Calculated properties

elemental silicon (Si), substitutional gold dopant adjacent to interstitial manganese, spin magnetic moments of 4 and 5 μB in charge states 0 and -1, respectively by HISS -> mass-weighted displacement ΔQ between charge states 0 and -1 1.48 amu^½ Å, maximum atomic displacement between charge states 0 and -1 0.08 angstrom
hydrogen ingress at the (10-11) face of ruthenium, weakest-bound adatom at 10.6 H/nm² coverage (7 per cell), other adatoms staying on the surface, most stable surface site → most stable site within 2.15 Å below the surface, tunneling neglected by RPBE + harmonic transition-state theory on rescaled rev-vdW-DF2 geometries and vibrations (remark: not checked against measurements; the saddle leads to a state with another adatom moved) -> log10 k (k in s⁻¹) at 200 °C -0.9, log10 k (k in s⁻¹) at 300 °C 1.6, log10 k (k in s⁻¹) at 400 °C 3.3
bare (110) face of Mo, one impact of a neutral 25 eV Ne atom, normally incident, aimed 0.87 Å from a top-layer Mo atom and 0.84 Å from one 2.1 Å deep, substrate temperature 0 K, depths relative to the highest substrate atom, negative above it by r²SCAN molecular dynamics (remark: one trajectory, not a mean) -> instantaneous depth of the bombarding particle 33.5 fs into the trajectory -1.02 angstrom, instantaneous depth of the bombarding particle 45.8 fs into the trajectory -1.93 angstrom, instantaneous depth of the bombarding particle 51.4 fs into the trajectory -2.42 angstrom, instantaneous depth of the bombarding particle 57 fs into the trajectory -2.93 angstrom, instantaneous depth of the bombarding particle 68.1 fs into the trajectory -3.94 angstrom
amorphous In-Ga-Zn oxide (In:Ga:Zn = 2:3:1), O atom (of a hydroxyl; neighbours Ga at 1.93 Å (which has 4 O), Ga at 2.17 Å (5 O); H at 0.971 Å; 0.97 Å from the defect) at interstitial H (charge +1; as a hydroxyl; nearest metals Ga at 2.4 Å, Ga at 2.7 Å, Ga at 2.7 Å, Ga at 3.4 Å and In at 3.5 Å) by r²SCAN ΔSCF (remark: a learned potential made the glass; without the cell's charged background, about 0.2 eV higher per unit of positive charge) -> O 1s core-level binding energy shift relative to the O average in the defect-free film 2.17 eV
amorphous In-Ga-Zn oxide (In:Ga:Zn = 3:2:1), Ga atom (neighbours O at 1.80, 1.81, 1.91 and 2.08 Å; nearest metal Ga at 3.08 Å; 2.22 Å from the defect) at an O vacancy (charge +2; the missing O was bonded to 1 In, 1 Ga and 1 Zn; nearest metals Ga at 2.2 Å, In at 2.5 Å, Zn at 2.6 Å, In at 3.1 Å and Ga at 3.5 Å) by r2SCAN (remark: such values missed their lab check; a learned potential made the glass) -> C_Q(⁷¹Ga) 38.2 MHz, asymmetry parameter of the nuclear quadrupole interaction 0.80
amorphous-phase Ga2O3, Ga atom (bonded to 4 O and 1 H; to 5 O without the defect; 1.93 Å from the defect) at an O vacancy with one H 2.9 Å away (charge -1; as H on metal; the missing O was bonded to 3 Ga; the metals nearest to the vacant site are Ga at 1.3 Å, Ga at 1.6 Å, Ga at 2.6 Å, Ga at 3.5 Å and Ga at 3.5 Å) by LAK on r²SCAN geometries (remark: such values missed their lab check; a learned potential made the glass; metals trap two of the electrons) -> C_Q(⁷¹Ga) -20.5 MHz
amorphous In-Ga-Zn oxide (In:Ga:Zn = 5:1:6), Ga atom (bonded to 5 O; to 4 O without the defect; 3.47 Å from the defect) at an O vacancy holding two H (charge 0; as two H on metals; the missing O was bonded to 4 Zn; nearest metals Zn at 1.9 Å, Zn at 1.9 Å, Zn at 1.9 Å, Zn at 2.2 Å and Ga at 3.5 Å) by HSE06 on r²SCAN geometries (remark: such values missed their lab check; a learned potential made the glass) -> C_Q(⁷¹Ga) -13.3 MHz
pyridine adsorbed on bare α-Al2O3(1-102), intact molecule, surface coverage 0.82 nm^-2 by ωB97M-V//r²SCAN+rVV10 -> E_ad (negative values indicate attraction to the surface) -1.84 eV
non-crystalline In–Ga–Zn oxide with [In]:[Ga]:[Zn] = 3:1:2, Zn atom (bonded to 4 O; 3.25 Å from the defect) at an O vacancy (charge 0; the missing O was bonded to 3 In and 1 Ga; nearest metals In at 1.9 Å, In at 2.1 Å, In at 2.3 Å, Ga at 2.9 Å and Zn at 3.3 Å) by LAK on r²SCAN geometries (remark: such values missed their lab check; a learned potential made the glass) -> zinc-67 quadrupolar coupling C_Q 8.8 MHz
amorphous In-Ga-Zn oxide (In:Ga:Zn = 1:3:6), Zn atom (neighbours O at 1.86, 1.95 and 2.05 Å; H at 1.67 Å; nearest metal Zn at 2.72 Å; 1.67 Å from the defect) at interstitial H (charge -1; as H on metal; nearest metals Zn at 1.7 Å, Ga at 1.9 Å, Zn at 2.1 Å, Ga at 2.4 Å and Zn at 2.9 Å) by r²SCAN ΔSCF (remark: not checked against measurements; a learned potential made the glass; usually not the lowest form at this charge; without the cell's charged background, about 0.2 eV higher per unit of positive charge) -> Zn 2p core-level binding energy shift relative to the Zn average in the defect-free film -0.11 eV
free-standing (112) slab of tetragonal (P42/nmc) HfO2 with 8 cation layers, indexed in a 3.6 × 3.6 × 5.2 Å basis, double-sided NH3 adsorption, 1 per side per 36 Å² cell by r²SCAN+rVV10 (remark: not checked against measurements; it may have no barrier to the lower form; sensitive to the arrangement of H; only metastable) -> absolute vacuum-level difference between the two surfaces 0.08 eV
Pb2ZrTiO6 in R3m, interstitial Pt by HSE06 (remark: a lower state may be missing; a charge may not be stable; this method missed its lab check on levels) -> zero-phonon line (ZPL) for electron capture at q = +3 2.78 eV, Franck–Condon relaxation energy on electron trapping by the +3 charge state 0.60 eV, average phonon energy for electron capture in charge state +3 44 meV, classical energy barrier to non-radiative electron capture by the defect in charge state +3 2.00 eV, emission maximum assuming radiative electron capture by a center of charge +3 2.19 eV, free-to-bound emission linewidth at 300 K (electron capture in charge state +3) 0.46 eV